Calculated properties

With binary-encounter-Bethe (BEB) theory on G0W0 levels//ωB97X-D3(BJ), we obtain for gaseous Sb(SiMe3)Cl2 (name: dichloro(trimethylsilyl)antimony) (remark: not checked against measurements) an incident electron energy at maximum ionization cross section of 64 eV.

Calculations on gaseous InClI2 (name: chlorodiiodoindium) with binary-encounter-Bethe (BEB) theory on G0W0 levels//ωB97X-D3(BJ) (remark: not checked against measurements) yield an incident electron energy at maximum ionization cross section of 60 eV.

Calculations on gaseous In(MeCp)Me2 (name: dimethyl(methylcyclopentadienyl)indium) with binary-encounter-Bethe (BEB) theory on G0W0 levels//ωB97X-D3(BJ) (remark: not checked against measurements) yield an incident electron energy at maximum ionization cross section of 70 eV.

Calculations on gaseous SiH3(SMe) (name: (methanethiolato)silane) with binary-encounter-Bethe (BEB) theory on G0W0 levels//ωB97X-D3(BJ) (remark: not checked against measurements) yield an incident electron energy at maximum ionization cross section of 62 eV.

Calculations on gaseous AlFBr2 (name: dibromofluoroaluminium) with binary-encounter-Bethe (BEB) theory on G0W0 levels//ωB97X-D3(BJ) (remark: not checked against measurements) yield an incident electron energy at maximum ionization cross section of 68 eV.

With binary-encounter-Bethe (BEB) theory on G0W0 levels//ωB97X-D3(BJ), we obtain for gaseous BF(OH) (name: fluoro(hydroxo)boron) (remark: not checked against measurements) an incident electron energy at maximum ionization cross section of 97 eV.

With binary-encounter-Bethe (BEB) theory on G0W0 levels//ωB97X-D3(BJ), we obtain for gaseous BMe2(AsH3) (name: (arsine)dimethylboron) (remark: not checked against measurements) an incident electron energy at maximum ionization cross section of 62 eV.

Calculations on gaseous TeS2 (name: tellurium disulfide) with binary-encounter-Bethe (BEB) theory on G0W0 levels//ωB97X-D3(BJ) (remark: not checked against measurements) yield an incident electron energy at maximum ionization cross section of 55 eV.